Computed values

BeTe (beryllium telluride) (F-43m) by DFT (r2SCAN) => Fermi-level limit for hole doping, measured upward from the top of the valence band -0.97 eV, depth of the n-type pinning level below the bottom of the conduction band 0.61 eV
ZnO (zinc monoxide) by DFT (r2SCAN) => Fermi-level limit for hole doping, measured upward from the top of the valence band -0.01 eV, depth of the n-type pinning level below the bottom of the conduction band -1.93 eV